Computed values

NH2/NH-terminated amorphous Si3N4 (4.3 NH2/nm², 4.3 NH/nm²), (cyclopentadienyl)tris(dimethylamido)hafnium adsorbed on a full inhibitor layer of 1,2,4-triazole (bound by triazole + NH2* → C2H2N3* + NH3; 3.4 per nm²), less one molecule per cell,, 1.16 nm² supercell by transition-state theory on r²SCAN+rVV10 (remark: not checked against measurements; one patch of a glass that a learned potential made; the slab has a lower form; with estimated vibrations) -> Arrhenius activation energy of molecular desorption at 250 °C 1.04 eV, log10(ν_des / s⁻¹) for desorption of the intact molecule at 250 °C 19.1, log10 k_des (k_des in s⁻¹) for desorption of the intact molecule at 150 °C 6.7, log10 k_des (k_des in s⁻¹) for desorption of the intact molecule at 250 °C 9.1, log10 k_des (k_des in s⁻¹) for desorption of the intact molecule at 350 °C 10.7
cyclo[C(CH)CH(O)CHCCCH]* → CHCCHCCCHCHO* on Ru(10-11) by rev-vdW-DF2 (remark: this method missed its lab check) -> activation energy from the adsorbed reactant 1.00 eV